DFT results

Calculations on C22H36CuN6O12 (P-1) with r2SCAN+rVV10 yield an onset of opposite-spin states below the top of the valence band of 0.28 eV and a width of the fully spin-polarized energy window above the CBM of 1.25 eV. Calculations on Cs2CuF8 (No. 12) with r2SCAN yield an onset of opposite-spin states below the top of the valence band of 0.52 eV and a width of the fully spin-polarized energy window above the CBM of 0.52 eV. Calculations on Ba2Co9O14 (No. 148) with r2SCAN+U yield an onset of opposite-spin states below the top of the valence band of 0.10 eV and a width of the fully spin-polarized energy window above the CBM of 0.12 eV. Calculations on C8H12N2NiO4S2 (No. 4) with r2SCAN+rVV10 yield an onset of opposite-spin states below the top of the valence band of 0.41 eV and a width of the fully spin-polarized energy window above the CBM of 0.57 eV. With r2SCAN, we obtain for Na2Ca2F7 (No. 115) an onset of opposite-spin states below the top of the valence band of 0.02 eV and a width of the fully spin-polarized energy window above the CBM of 6.31 eV. Calculations on BaMoF7 (No. 14) with r2SCAN+U yield an onset of opposite-spin states below the top of the valence band of 0.56 eV and a width of the fully spin-polarized energy window above the CBM of 0.55 eV. With r2SCAN+U, we obtain for CsLiNpCl6 (No. 163) an onset of opposite-spin states below the top of the valence band of 0.57 eV and a width of the fully spin-polarized energy window above the CBM of 0.67 eV. Calculations on NpO2(IO3)2 (P21/c) with r2SCAN+rVV10 yield an onset of opposite-spin states below the top of the valence band of 0.87 eV and a width of the fully spin-polarized energy window above the CBM of 0.52 eV. Calculations on K2TlGdI6 (C2) with r2SCAN+rVV10 yield an onset of opposite-spin states below the top of the valence band of 0.03 eV and a width of the fully spin-polarized energy window above the CBM of 0.86 eV. With r2SCAN+U, we obtain for Rb2NaUCl6 (No. 14) an onset of opposite-spin states below the top of the valence band of 3.40 eV and a width of the fully spin-polarized energy window above the CBM of 0.14 eV. Calculations on RbMnCrF6 (No. 149) with r2SCAN+U yield an onset of opposite-spin states below the top of the valence band of 2.98 eV and a width of the fully spin-polarized energy window above the CBM of 0.91 eV. Calculations on CrCl3·6H2O (No. 167) with r2SCAN+U+rVV10 yield an onset of opposite-spin states below the top of the valence band of 0.00 eV and a width of the fully spin-polarized energy window above the CBM of 0.56 eV.